r²SCAN+rVV10 gives a vanadium substitutional on antimony in stibnite Sb2S3 (4c site, 5-fold coordinated by sulfur, average site–S distance 2.70 Å) a distance between V and its nearest neighbor S in the -1 charge state of 2.43 Å, a vanadium displacement from the lattice site in the -1 charge state of 0.22 Å, a distance between V and its nearest neighbor S in the -3 charge state of 2.47 Å, a vanadium displacement from the lattice site in the -3 charge state of 0.26 Å, a distance between V and its nearest neighbor S in the -4 charge state of 2.37 Å and a vanadium displacement from the lattice site in the -4 charge state of 0.40 Å.